DFT results

ωB97M-V/C-PCM//B3LYP-D4 with no outer waters predicts that the reaction of [Co(H2O)6]³⁺ with C3H4N2 in water to yield [Co(C3H4N2)(H2O)5]³⁺ and H2O (ligand, in any protonation state: pyrazole) (remark: the same calculation in ωB97M-V/SMD missed its lab check) has a log10 of the binding constant at 25 °C of 10.3.
r2SCAN+rVV10 gives Y,Ga-codoped t-ZrO2 (P42/nmc) with 3.12% Y and 3.12% Ga on the cation sublattice and 1.56% of O sites vacant for charge compensation (fully relaxed, single Zr30YGaO63 SQS) a mean Born effective charge of Y of 4.00 e, a mean Born effective charge of Zr of 5.40 e, a mean Born effective charge of Ga of 3.29 e and a mean Born effective charge of O of -2.69 e.
r2SCAN+rVV10 gives a 3-atom Al cluster adsorbed on H-passivated Si(100)-2×1, one H bonded to every dimer atom (energetically lowest form found, including reactive binding to the surface) (remark: it reacts with the surface, and a lower structure may well be missing) a shortest Al-Al distance within the cluster of 2.51 Å, a shortest distance to a surface H atom of 1.58 Å, a net Hirshfeld spin moment on the cluster of 0.6 μB and an adhesion energy against the free cluster frozen in this shape (positive if bound) of 3.41 eV.
r²SCAN gives the N–Cu complex (N_O–Cu_i) in low quartz (SiO2) (charge +2, C1 symmetry, local vibrational mode: the only one, in a phonon gap) (remark: its lab check passed, but had no case like this) an isotope shift of the harmonic wavenumber (¹⁵N in place of ¹⁴N at the defect's N) of -20.4 cm-1.
r2SCAN+rVV10//rev-vdW-DF2 predicts that adsorbed H2 on Mo(110) with preadsorbed Br at 6.2 atoms/nm² (periodic surface cell of 1.12 square nanometres) (remark: the same calculation in rev-vdW-DF2 missed its lab check on clean surfaces) has an adsorption energy (negative if bound) of -0.41 eV.
scalar-relativistic r2SCAN predicts that an isolated neutral Ni–Zr atom pair (lowest-energy state found, separate α and β spatial orbitals) has an expectation value of S² (0.6 Å apart) of 6.01, an expectation value of S² (0.7 Å apart) of 2.05, an expectation value of S² (0.8 Å apart) of 2.06, an expectation value of S² (0.9 Å apart) of 2.11, an expectation value of S² (1 Å apart) of 2.20 and an expectation value of S² (1.1 Å apart) of 2.29.
ωB97M-V/SMD//B3LYP-D4 predicts that the aqueous cleavage of the Si-O bond of Si(CH3)3-OSi(OH)3 (a cluster model of a silylated oxide or low-k film) by water (helped by HF) (3 additional explicit water molecules, 1 M etchant, direct pathway without adduct formation) (remark: this method missed its lab check) has a Gibbs energy of the reactant complex relative to the separated reactants (25 °C) of 24.5 kJ/mol, a Gibbs energy of the transition state relative to the separated reactants (Si-O forms, Si-O breaks and H transfer, 25 °C) of 103.8 kJ/mol and a Gibbs energy of the product complex relative to the separated reactants (25 °C) of 39.3 kJ/mol.
ωB97M-V//PBE0-D3(BJ) gives the gas-phase reaction CH2CHCHCH2 → CH2CHCHCH + H (remark: not checked against measurements) a reaction enthalpy at 298 K of 468.3 kJ/mol.
HSE06//r2SCAN+rVV10 gives the reaction HBr(g) → HBr(surface, split or whole) on Ge(100)-p(2×2) + 1.6 HBr/nm², adsorbed on the bare buckled-dimer surface (in-plane supercell area: 1.28 nm2) (remark: r2SCAN+rVV10 missed its lab check on metals) a mean reaction energy (from zero up to this coverage) of -1.94 eV and a mean reaction energy (from 0.8 per nm² up to this coverage) of -1.95 eV.
HSE predicts that a Ge vacancy near the interface of pseudomorphic Si0.75Ge0.25 on Si(001) (0.7 Å into the Si0.75Ge0.25 from interface 1, at a site bonded to 4 Si) (remark: one site in one model) has a net spin moment (charge state +1) of 1 μB, a shortest distance across the vacancy, Si-Si (charge state +1) of 2.94 Å and a largest Hirshfeld spin of one atom, on Si (charge state +1) of 0.40 μB.
r2SCAN-D4//ωB97X-D3(BJ) gives the gas-phase abstraction Ru(EtCp)2 + H → Ru(cyclo[C(CH2CH2)CHCHCHCH])(EtCp) + H2 (remark: the same calculation in ωB97M-V missed its lab check on transition metals' reaction enthalpies) a reaction enthalpy at 298 K of -27.7 kJ/mol.
r2SCAN+rVV10 gives a free-standing Hf0.5Zr0.5O2 slab (parent phase: polar orthorhombic Pca21, orientation: (100), cation layers: 6) (Ps along c, interleaved Hf and Zr atomic layers, double-sided HCl adsorption, 2 per side per 26 Å² cell) (remark: not checked against measurements) a polar displacement in the film's middle as a share of the bulk's (along the bulk's direction) of 95 %, a polar displacement of the cations relative to the anions in the film's middle (in-plane magnitude) of 0.273 Å and a polar displacement of the cations relative to the anions in the film's middle (toward the positive face) of 0.006 Å.
LAK on r2SCAN geometries gives an O atom (bonded to 1 Ga and 3 Zn at 1.87 to 2.06 Å) (the higher in coupling of 2 such) in amorphous Ga-Zn-O with Ga:Zn = 1:5 (pristine structure from quench run 1) (remark: such values missed their lab check; a learned potential made the glass) a quadrupole coupling C_Q of ¹⁷O of 2.13 MHz.
PBE0-D3(BJ)//ωB97X-D3(BJ) predicts that gaseous LaCl3 (name: lanthanum trichloride) has a vertical ionization energy of 10.70 eV.
RPBE//rev-vdW-DF2 gives AlI* -> Al* + I* on Al/Ir-terminated IrAl (110) an activation barrier from the adsorbed reactant of 0.87 eV and an energy of the transition state relative to the gas-phase reactant of -2.13 eV.
transition-state theory on optB88-vdW//r2SCAN+rVV10 (no better than guessing on published processes) gives the initial uptake of HfCl4 after the inhibitor acetic acid (100 Pa; a layer with a one-molecule gap in each cell wherever it stays, which leaves SiOCH with none) on bare Cu(111) versus methylated amorphous SiO2 (a model of SiOCH), with 2.8 Si-CH3 and 1.4 OH per nm² (precursor at 10 Pa) (remark: r2SCAN+rVV10 missed its lab check on sticking probabilities; first steps on ideal surfaces, not a film's selectivity; one patch of a glass that a learned potential made; the limits are for a further step that takes 1 s or no time; the slab may have a lower form; this approach missed its lab check on selectivity; uptake on Cu(111) is rough) a lower limit of log10 of the uptake rate on Cu(111) over that on SiOCH (350 °C) of -2.4 and a upper limit of log10 of the uptake rate on Cu(111) over that on SiOCH (350 °C) of 1.1.